Computed values

TiPd7 in I4/mmm by DFT-r2SCAN => formation energy per atom -0.39 eV/atom
Sc2GaAl2N5 in R-3m by r2SCAN+D3(BJ) => formation energy per atom -1.49 eV/atom
Hf3NZn3 in No. 227 by rev-vdW-DF2 (remark: doubtful: it includes the strain energy of another functional's geometry) => formation energy per atom -0.86 eV/atom
Hg3PbSe4 in No. 121 by DFT-r2SCAN => formation energy per atom -0.27 eV/atom
Nb3V3Pt2 in R32 by DFT-r2SCAN => formation energy per atom -0.43 eV/atom
CuGaLaNi in No. 160 by r2SCAN+rVV10 => formation energy per atom -0.42 eV/atom
Nb2Mo2S7Se in Cm by r2SCAN+D3(BJ) => formation energy per atom -1.12 eV/atom
H5NiSr2 in No. 107 by optB88-vdW (remark: doubtful: it includes the strain energy of another functional's geometry) => formation energy per atom -0.61 eV/atom
Hf3TaSiGe in Aem2 by DFT-PBEsol => formation energy per atom -0.69 eV/atom
C3GeSi3Sn in No. 38 by DFT (LDA) (remark: doubtful: it includes the strain energy of another functional's geometry) => formation energy per atom 0.27 eV/atom
CoRu2 in No. 164 by optB88-vdW (remark: doubtful: it includes the strain energy of another functional's geometry) => formation energy per atom 0.20 eV/atom
Ti6Ir7Al16 in Fm-3m by mBEEF (remark: doubtful: it includes the strain energy of another functional's geometry) => formation energy per atom -0.86 eV/atom
Cd4HgS4Se in No. 160 by DFT-HSE06 => formation energy per atom -0.67 eV/atom
CaLuO4Y in No. 36 by DFT-r2SCAN => formation energy per atom -3.67 eV/atom
Cu3La2Si in No. 194 by PET-MAD-S 1.6 (machine-learned potential) => formation energy per atom -0.35 eV/atom
Ta3WMo4Ru4Pt4 in Immm by DFT-PBEsol => formation energy per atom -0.33 eV/atom
PbZnSeTe in P3m1, sheet, 1 layer by rVV10 => formation energy per atom -0.20 eV/atom
VPd in Pnma by SevenNet-l3i5 (machine-learned potential) => formation energy per atom -0.16 eV/atom
Cd2MgO4Zn in No. 47 by SevenNet-0 (machine-learned potential) => formation energy per atom -1.43 eV/atom
Hf3Co2Cu in P4/mmm by PET-OMat-S (machine-learned potential) => formation energy per atom -0.30 eV/atom
HfS2SeSnTe3Zr in No. 8 by HSE06+D3(BJ) => formation energy per atom -1.00 eV/atom
Zr3Ir2AuAl3 in P-62m by DFT-r2SCAN => formation energy per atom -0.90 eV/atom
V3TeSe5 in Cm by r2SCAN+D3(BJ) => formation energy per atom -0.74 eV/atom
Al6Hf5NbPd4 in No. 38 by PET-OMAD-S (machine-learned potential) => formation energy per atom -0.50 eV/atom
Au5Hf in No. 65 by MS-PBEl (remark: doubtful: it includes the strain energy of another functional's geometry) => formation energy per atom -0.32 eV/atom
Co3Ni in No. 59 by DFT-PBEsol => formation energy per atom -0.02 eV/atom
Rh2Ti in No. 62 by r2SCAN+SOC (remark: doubtful: it includes the strain energy of another functional's geometry) => formation energy per atom -0.79 eV/atom
Bi5S2SbTe7 in No. 8, freestanding sheet, 1L by rVV10 => formation energy per atom -0.16 eV/atom
Cs4GePb3Sb4 in No. 8 by DFT-PBEsol => formation energy per atom -0.29 eV/atom
GeTeU in No. 139 by MACE-MPA-0 (machine-learned potential) => formation energy per atom -0.51 eV/atom
Rb2Al3 in I4/mmm by TM (remark: doubtful: it includes the strain energy of another functional's geometry) => formation energy per atom 0.11 eV/atom
TaTi5 in No. 191 by DFT-r2SCAN => formation energy per atom 0.02 eV/atom